DFT results

an isolated pair of neutral Hf and Au atoms (lowest electronic state found, spin-unrestricted) was studied in scalar-relativistic r2SCAN, where its spin-squared expectation value ⟨S²⟩ at 1.6 Å equals 1.53, its spin-squared expectation value ⟨S²⟩ at 1.8 Å equals 0.84, its spin-squared expectation value ⟨S²⟩ at 2 Å equals 0.93 and its spin-squared expectation value ⟨S²⟩ at 2.2 Å equals 1.02.